{"compound": "TlGeI2Cl", "space_group": "Pc", "method": "r2SCAN+rVV10", "magnetic moment per atom [Bohr magnetons per atom]": 0.00}
{"compound": "ScBC", "space_group": "P6_3/mmc", "method": "r2SCAN+rVV10", "magnetic moment per atom [Bohr magnetons per atom]": 0.00}
{"compound": "sodium barium antimonide (NaBaSb6)", "space_group": "Fm-3m", "method": "DFT-PBEsol", "magnetic moment per atom [Bohr magnetons per atom]": 0.00}
{"compound": "cesium cadmium telluride (Cs2CdTe2)", "space_group": "Pbam", "method": "r2SCAN+rVV10", "magnetic moment per atom [Bohr magnetons per atom]": 0.00}